Computed values

| Crystal | Space group | Case | Theory | Density [g/cm³] |
|---|---|---|---|---|
| orthorhombic Li<sub>2</sub>ZnF<sub>4</sub> | Cmmm | no spin | r2SCAN+U | 3.56 |